Simulation summary

Compound	Space group	Case	Functional	Length of the defect's N-S bond [Å]
wurtzite GaN	P63mc	defect pair of a native nitrogen interstitial and nitrogen-site sulfur, Cs-symmetric defect, net charge 0	PBEsol at r²SCAN's lattice	1.654